{"compound": "(101) face of α-cristobalite (SiO₂) bearing 4.9 single silanols (≡Si–OH) per square nanometre", "system": "reaction Sn-O-H* + GaMe3 → Sn-O-GaMe2* + CH4 (next cycle's ligand exchange; following O-H* + SnCl4 → O-SnCl3* + HCl and then O-SnCl3* + H2O → O-SnCl2(OH)* + HCl and then O-SnCl2(OH)* + H2O → O-SnCl(OH)2* + HCl and then O-SnCl(OH)2* + H2O → O-Sn(OH)3* + HCl; the grafted Sn is bonded to one O and one OH of the surface), 1.63 nm² supercell", "method": "r2SCAN+rVV10", "remark": "the starting surface has a lower form", "highest occupied level of the slab (before the step, relative to vacuum) [eV]": -7.86, "lowest unoccupied level of the slab (before the step, relative to vacuum) [eV]": -2.91, "change in the cell's outward dipole (at the transition state, from the surface before the step) [e Å]": 0.06}
{"compound": "hafnium(IV) oxide (HfO₂)", "space_group": "Pca2₁, No. 29", "system": "F_{O}-Zr_{Hf}, charge 0, spin 1/2, on the O site with 3 Hf at a mean 2.10 Å, about C1 symmetry, nucleus: Hf with 7 O at 2.04 to 2.26 Å, 3.48 Å from the atom with the most spin", "method": "PBEsol on HSE06 geometries", "remark": "hardly checked against measurements for such a metal; the electron may be partly the host's own; the isotropic part lacks core polarization", "isotropic ¹⁷⁷Hf hyperfine coupling a [MHz]": 7.22, "axial ¹⁷⁷Hf hyperfine coupling b (A∥ = a + 2b) [MHz]": -0.28}